Calculated properties

α-cristobalite SiO2(101) with 4.9 single silanols per nm², etch step (*CH2)2(*O)SiF + HF(g) + HF(g) → (*CH2)(*O)SiF2 + *CH3 + HF(g) (HF breaking the Si-C back bond, with a second HF as the proton's relay; CH2 in place of two of the site's O neighbours), 1.63 nm² cell
functional: transition-state theory on r²SCAN+rVV10
remark: this method missed its lab check on barriers
log10 k$_{ads}$→TS (s⁻¹) at 25 °C, adsorbed state as reactant: -27.9
log10 k$_{ads}$→TS (s⁻¹) at 250 °C, adsorbed state as reactant: -10.7
log10 k$_{ads}$→TS (s⁻¹) at 600 °C, adsorbed state as reactant: -1.5

Si(100)-(2×1), with one NH2 and one H on each dimer, and every NH2 on the same side of the row, reaction N-H* + Hf(NEtMe)4 → N-Hf(NEtMe)3* + HNEtMe (first ligand exchange), 1.18 nm² cell
functional: transition-state theory on HSE06-D3(BJ)//r²SCAN+rVV10
remark: r2SCAN+rVV10 missed its lab check on barriers; crowded by its periodic images
log10 k$_{ads}$→TS (k in s⁻¹) at 100 °C: 8.9
log10 k$_{ads}$→TS (k in s⁻¹) at 200 °C: 9.7
log10 k$_{ads}$→TS (k in s⁻¹) at 300 °C: 10.2
log10 k$_{ads}$→TS (k in s⁻¹) at 400 °C: 10.5

β-Si3N4(0001) with 6.0 NH2 and 6.0 NH per nm², reaction N-H* + Si2Cl6 → N-Si(SiCl3)Cl2* + HCl (first ligand exchange; SiCl3 = trichlorosilyl), 1.50 nm² cell
functional: transition-state theory on rev-vdW-DF2//r²SCAN+rVV10
remark: r2SCAN+rVV10 missed its lab check on barriers
log10 k$_{ads}$→TS (k in s⁻¹) at 300 °C: 8.2
log10 k$_{ads}$→TS (k in s⁻¹) at 400 °C: 9.0

otherwise H-covered Si(001)-2×1, reaction Si2H6(g) → SiH3* + SiH3* (dissociative adsorption) at the two atoms of one dimer (bare Ge and bare Ge), 2.36 nm² cell
functional: transition-state theory on HSE06-D3(BJ)//r²SCAN+rVV10
remark: r2SCAN+rVV10 missed its lab check on barriers
log10 k$_{ads}$→TS (k in s⁻¹) at 800 °C: 8.5
log10 k$_{ads}$→TS (k in s⁻¹) at 1000 °C: 9.0

amorphous HfO$_2$ with a surface OH concentration of 6.7 per nm², reaction O-H* + AlMe2(OiPr) → O-AlMe(OiPr)* + CH4 (first ligand exchange), 1.19 nm² cell
functional: transition-state theory on ωB97M-V//r²SCAN+rVV10
remark: r2SCAN+rVV10 missed its lab check on barriers; one patch of a glass that a learned potential made
log10 k$_{ads}$→TS (k in s⁻¹) at 100 °C: 0.5
log10 k$_{ads}$→TS (k in s⁻¹) at 200 °C: 2.9
log10 k$_{ads}$→TS (k in s⁻¹) at 300 °C: 4.4
log10 k$_{ads}$→TS (k in s⁻¹) at 400 °C: 5.5

hydroxylated bixbyite In$_2$O$_3$(111) with 3.4×10¹⁴ cm⁻² bridging OH groups, reaction O-H* + ZnCl2 → O-ZnCl* + HCl (first ligand exchange), 1.78 nm² cell
functional: transition-state theory on rev-vdW-DF2//r²SCAN+rVV10
remark: r2SCAN+rVV10 missed its lab check on barriers; the products lie above the transition state
log10 k$_{ads}$→TS (k in s⁻¹) at 100 °C: -9.0
log10 k$_{ads}$→TS (k in s⁻¹) at 200 °C: -4.1
log10 k$_{ads}$→TS (k in s⁻¹) at 300 °C: -0.9
log10 k$_{ads}$→TS (k in s⁻¹) at 400 °C: 1.3

NiAl(110) with 4.3 Cl per nm² on its terrace, etch step *NiCl + *Cl → NiCl2(g) (the Ni is an adatom, and takes Cl from the terrace), 0.92 nm² cell
functional: transition-state theory on RPBE//r²SCAN+rVV10
remark: not checked against measurements; its electronic state is in doubt; the products lie above the transition state
log10 of the first-order rate constant for the step from the initial state, in s⁻¹, at 25 °C: 7.5
log10 of the first-order rate constant for the step from the initial state, in s⁻¹, at 250 °C: 9.5
log10 of the first-order rate constant for the step from the initial state, in s⁻¹, at 600 °C: 10.5

otherwise adsorbate-free Ge(001)-(2×1), reaction BH2* → BH* + H* (decomposition of an adsorbed fragment; the group's H moves to a surface Ge atom that is three or more bonds from its site, and its B atom bonds to a surface Ge atom that is two bonds from its site) at the two atoms of one dimer (Ge-BH2 and Ge-H), 2.56 nm² cell
functional: transition-state theory on r²SCAN+rVV10
remark: this method missed its lab check on barriers; a state with two lone dangling bonds may have a lower, spin-polarized form; the surface rearranged as it relaxed
log10 of the rate constant in s⁻¹ at 300 °C: -3.4
log10 of the rate constant in s⁻¹ at 400 °C: -0.9
log10 of the rate constant in s⁻¹ at 500 °C: 0.9

hydrogen-covered silicon (001)-2×1 surface with a single arsenic atom in the nearest like top-layer site without a bond to the reaction site, reaction H* + H* → H2(g) (recombinative desorption) at the two atoms of one dimer (Si-H and Si-H), no H on As, 2.36 nm² cell
functional: transition-state theory on HSE06-D3(BJ)//r²SCAN+rVV10
remark: r2SCAN+rVV10 missed its lab check on barriers
log10 of the rate constant in s⁻¹ at 400 °C: -5.9
log10 of the rate constant in s⁻¹ at 600 °C: -1.4
log10 of the rate constant in s⁻¹ at 800 °C: 1.3
log10 of the rate constant in s⁻¹ at 1000 °C: 3.3

H-covered GaN(0001), strained by +1.5% in its plane, reaction H* + H* → H2(g) (recombinative desorption) at two neighbouring top atoms (Ga-H and Ga-H), H on three top atoms in four, 1.08 nm² cell
functional: transition-state theory on r²SCAN+rVV10
remark: this method missed its lab check on barriers
log10 of the rate constant in s⁻¹ at 700 °C: 2.0
log10 of the rate constant in s⁻¹ at 900 °C: 4.2
log10 of the rate constant in s⁻¹ at 1100 °C: 5.8

adsorbate-free Mo(110), reaction AlMe* → Al* + Me* (further dissociation; following AlMe3 → AlMe2* + Me* and then AlMe2* → AlMe* + Me*; the grafted Al is bonded to four Mo of the surface), 1.12 nm² cell
functional: transition-state theory on r²SCAN+rVV10
remark: not checked against measurements
log10 of the rate constant in s⁻¹ at 100 °C: 1.8
log10 of the rate constant in s⁻¹ at 200 °C: 3.9
log10 of the rate constant in s⁻¹ at 300 °C: 5.2
log10 of the rate constant in s⁻¹ at 400 °C: 6.2